Computed values

A (0001) slab of Sc3C (R-3m) (terminated by a half-occupied layer of C over Sc) was studied in DFT-r2SCAN, where its moment within spheres of topmost atoms (Sc) equals 0.22 μB.

Within DFT-r2SCAN, the (001) surface of ErFe2Si2 (I4/mmm) (ending in half a plane of Er over Si) (remark: 4f moments left out) is found to have a moment within spheres of topmost atoms (Fe) of 2.51 μB.